Ti₂HfMgC (space group P4/mmm), neutral Hf vacancy (VHf), 30-atom supercell, referenced to the pure elements by PET-MAD-S 1.6 (machine-learned potential) → defect formation energy 3.33 eV
Ga₂Zn₆Y (space group P4/mmm), neutral Ga on the Y site (GaY), 36-atom supercell, referenced to the pure elements by r2SCAN meta-GGA → defect formation energy 3.56 eV
Al₂GaPt₄Y (space group R3̄m), neutral Al on the Ga site (AlGa), 32-atom supercell, referenced to the pure elements by rev-vdW-DF2 (remark: doubtful: it includes the strain energy of another functional's geometry) → defect formation energy -1.06 eV
ordered Mg₀.₅Hg₀.₅SnTe₂ (space group P2/m), neutral interstitial Li (Liᵢ), 32-atom supercell, referenced to the pure elements by HSE06 hybrid DFT (remark: doubtful: it includes the strain energy of another functional's geometry) → defect formation energy -0.95 eV
Al₂S₂Se (space group I4₁md), neutral Al vacancy (VAl), 40-atom supercell, referenced to the pure elements by HSE06 hybrid DFT → defect formation energy 4.82 eV
Pt₂Ta₅Ti (space group P4̄m2), neutral Ta vacancy (VTa) (next to 2 Ti), 32-atom supercell, referenced to the pure elements by MACE-MPA-0 (machine-learned potential) → defect formation energy 2.71 eV
Pd₂CaP₂ (space group P2/m), neutral P on the Pd site (PPd) (site 2 of 2), 30-atom supercell, referenced to the pure elements by MS1 (remark: doubtful: it includes the strain energy of another functional's geometry) → defect formation energy 2.59 eV
Ga₅Ba₅Si (space group P6̄m2), neutral Si on the Ga site (SiGa) (4-fold site), 33-atom supercell, referenced to the pure elements by PET-MAD-S 1.6 (machine-learned potential) → defect formation energy 0.21 eV
Sc6BSe5 (space group C2/m), neutral Se interstitial, 36-atom cell, from the pure elements by HSE06 hybrid DFT (remark: doubtful: it includes the strain energy of another functional's geometry) → defect formation energy 2.13 eV
GaPt₅As (space group P4/mmm), neutral As vacancy (VAs), 28-atom supercell, referenced to the pure elements by HSE06 hybrid DFT (remark: doubtful: it includes the strain energy of another functional's geometry) → defect formation energy 3.79 eV
ScInCrF6 (space group C2), neutral F interstitial, 27-atom cell, from the pure elements by HSE06 hybrid DFT → defect formation energy -3.25 eV
Sn₃Nb₂Zr₃ (space group P6₃/mcm), neutral Nb vacancy (VNb), 32-atom supercell, referenced to the pure elements by r2SCAN meta-GGA → defect formation energy 1.66 eV